Measurements on unstrained Co2Nb (C36, P63/mmc) find a = 4.74, c = 15.46 Å. C36 Laves phase Co$_{2}$Nb (+0.8% [1$\bar{1}$00] uniaxial strain) was studied in DFT (r2SCAN), where its a-axis length equals 4.744 Å, its c equals 15.37 Å, its volumetric mass density equals 9.399 g cm⁻³, its average nearest-neighbor distance ⟨d$_{NN}$⟩ equals 2.483 Å, its shortest center-to-vertex distance in the Co coordination polyhedron equals 2.331 Å and its longest Co bond length in the first coordination shell equals 2.392 Å.
Within DFT (r2SCAN), tetragonal SiSn in I$\bar{4}$m2 (at 2 GPa) is found to have an a-axis length of 5.282 Å, a c of 3.011 Å, a volumetric mass density of 5.804 g cm⁻³, an average nearest-neighbor distance ⟨d$_{NN}$⟩ of 2.746 Å and a min. NN distance for Sn of 2.746 Å.
Measurements on unstrained Si3N4 (α, P31c) find a = 7.74 Å and a density of 3.185 g/cm³ (x-ray diffraction). Within DFT (PBE), α-Si$_{3}$N$_{4}$ (biaxially strained by +2.4% in the (0001) plane) is found to have an a-axis length of 7.997 Å, a c of 5.591 Å, a volumetric mass density of 3.009 g cm⁻³, an average nearest-neighbor distance ⟨d$_{NN}$⟩ of 1.756 Å, a shortest center-to-vertex distance in the Si coordination polyhedron of 1.746 Å and a longest Si bond length in the first coordination shell of 1.779 Å.
NbMo2ReS8 in P-6m2 (-1.5% biaxial strain in the (0001) plane) was studied in PBE+D3(BJ), where its a-axis length equals 3.155 Å, its c equals 23.85 Å, its volumetric mass density equals 5.876 g cm⁻³, its average nearest-neighbor distance ⟨d$_{NN}$⟩ equals 2.406 Å, its shortest center-to-vertex distance in the Re coordination polyhedron equals 2.390 Å and its longest Re bond length in the first coordination shell equals 2.390 Å.
Within DFT (PBE), InAl2P3 in Cmc21 (-1.5% biaxial strain in the (001) plane) is found to have an a-axis length of 11.77 Å, a lattice constant b of 6.800 Å, a c of 6.592 Å, a volumetric mass density of 3.294 g cm⁻³, an average nearest-neighbor distance ⟨d$_{NN}$⟩ of 2.389 Å and a shortest center-to-vertex distance in the Al coordination polyhedron of 2.354 Å.
Within DFT (r2SCAN), rhombohedral HfSi$_{4}$CGe$_{4}$ in R3m (at 2.5 GPa) is found to have an a-axis length of 3.528 Å, a c of 52.04 Å, a volumetric mass density of 5.271 g cm⁻³, an average nearest-neighbor distance ⟨d$_{NN}$⟩ of 2.246 Å, a shortest center-to-vertex distance in the Hf coordination polyhedron of 2.698 Å and a longest Hf bond length in the first coordination shell of 2.821 Å.
When unstrained K2O (anti-fluorite, Fm-3m) is measured, a = 6.436 Å (298 K). When unstrained K2O (cubic, Fm-3m) is measured, the density is 2.32 g/cm³ (293 K, listed as specific gravity). Within DFT (PBEsol), antifluorite K2O in Fm-3m (-0.8% uniaxial strain along [111]) is found to have an a-axis length of 6.343 Å, a volumetric mass density of 2.452 g cm⁻³, an average nearest-neighbor distance ⟨d$_{NN}$⟩ of 2.729 Å, a shortest center-to-vertex distance in the O coordination polyhedron of 2.729 Å, a longest O bond length in the first coordination shell of 2.753 Å and an avg. transverse strain ε$_{T}$ of 0.297 %.
In experiments on TaYO4 (phase not stated) at ambient pressure, the density is 7.5 g/cm³ (Nb-activated phosphor). tetragonal TaYO$_{4}$ in P$\bar{4}$m2 (at 6 GPa) was studied in DFT (PBEsol), where its a-axis length equals 3.521 Å, its c equals 5.260 Å, its volumetric mass density equals 8.503 g cm⁻³, its average nearest-neighbor distance ⟨d$_{NN}$⟩ equals 2.087 Å, its shortest center-to-vertex distance in the O coordination polyhedron equals 2.014 Å and its longest O bond length in the first coordination shell equals 2.521 Å.
trigonal Al$_{10}$TiW in P312 (-2% [0001] uniaxial strain) was studied in DFT (PBEsol), where its a-axis length equals 4.928 Å, its c equals 8.779 Å, its volumetric mass density equals 4.510 g cm⁻³, its average nearest-neighbor distance ⟨d$_{NN}$⟩ equals 2.728 Å, its shortest center-to-vertex distance in the Al coordination polyhedron equals 2.716 Å and its longest Al bond length in the first coordination shell equals 2.885 Å.
Within DFT (PBEsol), orthorhombic VTi$_{5}$O$_{10}$ in Amm2 is found to have an a-axis length of 9.834 Å, a lattice constant b of 3.783 Å, a c of 9.707 Å, a volumetric mass density of 4.141 g cm⁻³, an average nearest-neighbor distance ⟨d$_{NN}$⟩ of 1.915 Å and a shortest center-to-vertex distance in the V coordination polyhedron of 1.919 Å.
Experiment gives BaCl2 (P-62m) a = 8.113, c = 4.675 Å (hexagonal). Experiment gives BaCl2 (Pnma) a density of 3.856 g/cm³ (297 K). Fe2P-type BaCl$_{2}$ was studied in DFT (PBEsol), where its a-axis length equals 8.020 Å, its c equals 4.602 Å, its volumetric mass density equals 4.047 g cm⁻³, its average nearest-neighbor distance ⟨d$_{NN}$⟩ equals 3.124 Å, its shortest center-to-vertex distance in the Ba coordination polyhedron equals 3.030 Å and its longest Ba bond length in the first coordination shell equals 3.341 Å.
Within DFT (PBE), hexagonal ZrBaSe$_{3}$ in P6$_{3}$/mmc (at 1 GPa) is found to have an a-axis length of 7.171 Å, a c of 6.384 Å, a volumetric mass density of 5.438 g cm⁻³, an average nearest-neighbor distance ⟨d$_{NN}$⟩ of 2.869 Å, a shortest center-to-vertex distance in the Ba coordination polyhedron of 3.587 Å and a longest Ba bond length in the first coordination shell of 3.754 Å.
rhombohedral Al$_{2}$Ga$_{2}$SbAs$_{3}$ in R3m (biaxially strained by +1.5% in the (11$\bar{2}$0) plane) was studied in DFT (PBEsol), where its a-axis length equals 8.266 Å, its c equals 20.36 Å, its volumetric mass density equals 4.518 g cm⁻³, its average nearest-neighbor distance ⟨d$_{NN}$⟩ equals 2.503 Å, its shortest center-to-vertex distance in the Ga coordination polyhedron equals 2.489 Å and its longest Ga bond length in the first coordination shell equals 2.616 Å.
tetragonal Zr$_{2}$TaN$_{3}$ in I4/mmm was studied in DFT (PBEsol), where its a-axis length equals 3.178 Å, its c equals 13.46 Å, its volumetric mass density equals 9.907 g cm⁻³ and its average nearest-neighbor distance ⟨d$_{NN}$⟩ equals 2.218 Å.
trigonal Mo$_{2}$Se$_{3}$Te in P3m1 (biaxially strained by -1% in the (0001) plane) was studied in PBE+D3(BJ), where its a-axis length equals 3.298 Å, its c equals 13.02 Å, its volumetric mass density equals 7.535 g cm⁻³, its average nearest-neighbor distance ⟨d$_{NN}$⟩ equals 2.556 Å, its shortest center-to-vertex distance in the Mo coordination polyhedron equals 2.521 Å and its longest Mo bond length in the first coordination shell equals 2.700 Å.
Within DFT (PBE), monoclinic Nb$_{3}$Ta$_{2}$N$_{5}$ in Cm (biaxially strained by -2% in the (001) plane) is found to have an a-axis length of 12.39 Å, a lattice constant b of 2.898 Å, a c of 5.953 Å, a volumetric mass density of 11.09 g cm⁻³, an average nearest-neighbor distance ⟨d$_{NN}$⟩ of 2.193 Å and a shortest center-to-vertex distance in the Nb coordination polyhedron of 2.195 Å.
tetragonal HgCdS$_{2}$ in P$\bar{4}$m2 (-1% [110] uniaxial strain) was studied in DFT (PBEsol), where its a-axis length equals 4.138 Å, its c equals 5.868 Å, its volumetric mass density equals 6.232 g cm⁻³, its average nearest-neighbor distance ⟨d$_{NN}$⟩ equals 2.531 Å, its shortest center-to-vertex distance in the Cd coordination polyhedron equals 2.526 Å and its longest Cd bond length in the first coordination shell equals 2.526 Å.
Sr2LaRuO6 in R-3 was studied in DFT (PBE), where its a-axis length equals 6.063 Å, its c equals 14.21 Å, its volumetric mass density equals 5.627 g cm⁻³ and its average nearest-neighbor distance ⟨d$_{NN}$⟩ equals 2.132 Å.
trigonal Al$_{2}$GaN$_{3}$ in P3m1 (biaxially strained by -2% in the (0001) plane) was studied in DFT (PBE), where its a-axis length equals 3.095 Å, its c equals 15.44 Å, its volumetric mass density equals 4.296 g cm⁻³, its average nearest-neighbor distance ⟨d$_{NN}$⟩ equals 1.899 Å, its shortest center-to-vertex distance in the Ga coordination polyhedron equals 1.919 Å and its longest Ga bond length in the first coordination shell equals 1.979 Å.
monoclinic Hf$_{4}$Se$_{7}$Te in Pm was studied in PBE+D3(BJ), where its a-axis length equals 6.448 Å, its lattice constant b equals 3.733 Å, its c equals 12.38 Å, its volumetric mass density equals 7.772 g cm⁻³, its average nearest-neighbor distance ⟨d$_{NN}$⟩ equals 2.678 Å and its lattice angle β of the conventional cell equals 90.10 deg.
orthorhombic Zn$_{4}$PtFeMn$_{2}$ in Pmmm (+1% [100] uniaxial strain) was studied in DFT (PBEsol), where its a-axis length equals 2.731 Å, its lattice constant b equals 5.328 Å, its c equals 7.209 Å, its volumetric mass density equals 9.853 g cm⁻³, its average nearest-neighbor distance ⟨d$_{NN}$⟩ equals 2.605 Å and its shortest center-to-vertex distance in the Pt coordination polyhedron equals 2.659 Å.
Within PBE+D3(BJ), Ga2SeS in R3m is found to have an a-axis length of 3.682 Å, a c of 23.43 Å, a volumetric mass density of 4.536 g cm⁻³, an average nearest-neighbor distance ⟨d$_{NN}$⟩ of 2.409 Å, a shortest center-to-vertex distance in the S coordination polyhedron of 2.371 Å and a longest S bond length in the first coordination shell of 2.371 Å.
Within DFT (PBEsol), monoclinic SnGe$_{3}$Si$_{2}$N$_{8}$ in Pm (+0.8% [100] uniaxial strain) is found to have an a-axis length of 8.089 Å, a lattice constant b of 3.074 Å, a c of 8.048 Å, a volumetric mass density of 4.830 g cm⁻³, an average nearest-neighbor distance ⟨d$_{NN}$⟩ of 1.800 Å and a shortest center-to-vertex distance in the Si coordination polyhedron of 1.740 Å.
monoclinic AlGaNP in Cm (biaxially strained by -0.8% in the (001) plane) was studied in DFT (r2SCAN), where its a-axis length equals 12.90 Å, its lattice constant b equals 3.472 Å, its c equals 8.318 Å, its volumetric mass density equals 3.936 g cm⁻³, its average nearest-neighbor distance ⟨d$_{NN}$⟩ equals 2.049 Å and its shortest center-to-vertex distance in the P coordination polyhedron equals 2.222 Å.